First-principles data

W_Ni substitutional defect in amorphous Ni$_{55}$W$_{45}$, mean over sites
functional: RPBE on r2SCAN geometries
remark: the same calculation in r2SCAN missed its lab check; a learned potential made the glass; only 1 site gave a value; sites were chosen for an easy hop of the host's atom
activation energy of the vacancy hop relative to Ni's own (barrier difference less binding): -0.15 eV